Calculated properties

tetragonal stannous oxide, H-for-O substitution by DD-RSH-CAM -> minimum H–Sn interatomic distance in charge state +1 2.22 Å, off-center distance of the H dopant, charge state +1 0.08 Å